Compound & Case & Theory & Remark & Elastic modulus C44 [GPa] & Elastic modulus C55 [GPa] & Elastic modulus C66 [GPa] \\
\hline
Ba-doped polar orthorhombic ZrO$_{2}$ (Pca2₁) with Ba on 6.25% of cation sites and charge-compensating vacancies on 3.12% of O sites & stress-free, one quasi-random Zr30Ba2O62 cell, single domain, axis 1 the long one and 3 along the polarization as counted from fluorite & hybrid DFT (HSE06) & not checked against measurements & 80 & 63 & 85 \\
polar Pca2₁ ZrO$_{2}$ with cation-site fractions of 3.12% La and 3.12% Nb & stress-free, one quasi-random Zr30LaNbO64 cell, single domain, axis 1 the long one and 3 along the polarization as counted from fluorite & DFT (r2SCAN) & not checked against measurements & 83 & 78 & 114 \\
polar orthorhombic (Pca21) HfO2 with Gd on 6.25% of the cation sites and compensating vacancies on 1.56% of the O sites & (001) film at -2% biaxial strain, one quasi-random Hf30Gd2O63 cell, single domain, axis 1 the long one and 3 along the polarization as counted from fluorite & DFT-PBEsol & not checked against measurements & 88 & 89 & 132 \\
polar orthorhombic (Pca21) Hf0.5Zr0.5O2 with La on 6.25% of the cation sites and Ta on 6.25% of the cation sites & (001) film at -2% biaxial strain, one quasi-random Hf14Zr14La2Ta2O64 cell, single domain, axis 1 the long one and 3 along the polarization as counted from fluorite & DFT (r2SCAN) & not checked against measurements & 88 & 91 & 137 \\